DFT results

| Crystal | Space group | Method | Result |
|---|---|---|---|
| cubic cesium manganese iodide (CsMnI3) | Pm-3m | r²SCAN+rVV10 | mass per unit volume 4.93 g/cc; formation energy with respect to competing phases 41 meV atom⁻¹; cohesive energy 2.92 eV/atom |
| BaZnSb | Immm | r²SCAN | mass per unit volume 5.62 g/cc; formation energy with respect to competing phases 89 meV atom⁻¹; cohesive energy 2.84 eV/atom; DOS at EF 0.40 per eV per atom |
| orthorhombic LaMn2SiN | Cmcm | r²SCAN | mass per unit volume 6.02 g/cc; formation energy with respect to competing phases -51 meV atom⁻¹; cohesive energy 4.85 eV/atom |
| tetragonal cesium potassium mercury fluoride (CsKHg2F6) | P4/mmm | r²SCAN | mass per unit volume 6.07 g/cc; formation energy with respect to competing phases 24 meV atom⁻¹; cohesive energy 2.94 eV/atom |